With TASK on r2SCAN geometries, we obtain for cerium-doped Zn₂SnO₄ (P₄₁₂₂) with Ce substituting on 3.12% of Zn sites (7.7×10²⁰ cm⁻³) (neutral dopants periodically arranged on sites with 4-fold oxygen coordination, undoped lattice constants from r2SCAN, SOC omitted) (remark: not checked against measurements; the relaxation didn't fully converge) a mean energy of the second-lowest minority-spin Ce f level in the conduction band (above the valence band edge) of 5.96 eV, a bottom of the second-lowest minority-spin Ce f level in the conduction band (above the valence band edge) of 5.92 eV, a top of the second-lowest minority-spin Ce f level in the conduction band (above the valence band edge) of 6.07 eV, a filling of the second-lowest minority-spin Ce f level in the conduction band of 0.0 % and a share on Ce of the second-lowest minority-spin Ce f level in the conduction band of 69 %.